r2SCAN+rVV10 gives an isolated Au adatom on Pt(111) under 1.5% biaxial compressive strain (remark: the program warned about an electronic state) an adatom–Pt bond length (shortest) at the lowest-barrier diffusion transition state of 2.60 angstrom, a zTS − z_top(clean) for the lowest-barrier hop of 2.12 angstrom, a Bader charge at the transition state for the most favourable hop of 0.04 e and an unsigned Hirshfeld spin moment of the adatom in the transition state for the easiest hop of 0.00 μB.